{"formula": "gallium(III) nitride (GaN)", "sg": "P63mc", "case": "brittle cleavage on a (10-10) plane containing an interstitial oxygen layer, wurtzite phase, O areal density 1.51 nm⁻² (1 per 4 in-plane primitive cells), neutral supercell, cleavage plane between atomic layers separated by 1.84 Å, mixed Ga/N termination on each side, O on the relaxed cleavage surface", "xc": "DFT-r2SCAN", "remark": "on a k-mesh that may miss the band edges", "calculated energy gap of the slab with surface states taken into account [eV]": 1.75}
{"formula": "gallium(III) oxide (Ga2O3)", "sg": "R-3c", "case": "(0001) surface plane, corundum-type, slab thickness 17.9 Å, 1×1 cell, relaxed, cut across a 0.60 Å interlayer spacing, Ga termination on both faces", "xc": "DFT-r2SCAN", "remark": "on a k-mesh that may miss the band edges", "calculated energy gap of the slab with surface states taken into account [eV]": 3.49}